First-principles data

Within PBEsol, W2GeSi3 [Cmmm] (-3% uniaxial strain along [100], other dimensions held) is found to have a theoretical band gap of 0.00 eV.
rhombohedral AlB$_3$N$_2$As$_2$ [R3m] was studied in PBEsol, where its theoretical band gap equals 0.00 eV.